First-principles data

CoGa2O6 (Pnnm) (spins alternating (001) planes) was studied in PBEsol, where its net magnetic moment μ equals 0.00 μ_B/atom.

EuFCl (P4/nmm) (+2% uniaxial strain along [001], other dimensions held) was studied in TASK, where its net magnetic moment μ equals 2.33 μ_B/atom.

L12 PtNi3 (+3.6% shear strain between [110] and [001]) was studied in WC, where its net magnetic moment μ equals 0.56 μ_B/atom. In experiments on unstrained PtNi3 (Cu3Au type (L1_2), ordered, Pm-3m), the saturation moment per atom is 0.38 μB (annealed, ordered; extrapolated to 0 K).

Within r2SCAN, MnTiMoCo (P4mm) (remark: doubtful) is found to have a net magnetic moment μ of 0.70 μ_B/atom.

Within rev-vdW-DF2, MoPt2S6 (C2/m) (on the lattice of MoPt2Se6) is found to have a net magnetic moment μ of 0.22 μ_B/atom.

Within PBEsol, Fe2Co2Pt4Ni5 (Cm) is found to have a net magnetic moment μ of 1.07 μ_B/atom.

Within HSE03, Mn3ZnGe2 (P6/mmm) (on the lattice of Mn3SnGe2) is found to have a net magnetic moment μ of 1.64 μ_B/atom.

Cr3Al2B2 (Cmmm) (-1% biaxial strain in the (001) plane) was studied in PBEsol (remark: not the ground state), where its net magnetic moment μ equals 0.37 μ_B/atom.